compound & system & theory & remark & decadic logarithm of the forward rate coefficient in s⁻¹ at 200 °C & decadic logarithm of the forward rate coefficient in s⁻¹ at 300 °C & decadic logarithm of the forward rate coefficient in s⁻¹ at 400 °C & log10 of the reverse rate coefficient in s⁻¹ per surface site at 300 °C, for unit coverages of the reacting species \\
\hline
cleavage of CO2* into CO* and O* on Ru(0001) with 9.8 CO per nm² preadsorbed & surface cell area 1.02 nm² & harmonic transition-state theory on rev-vdW-DF2 & this method missed its lab check on clean surfaces' barriers; the barrier may be too high, as the path starts above the reactants' lowest state & 4.4 & 5.6 & 6.5 & 0.9 \\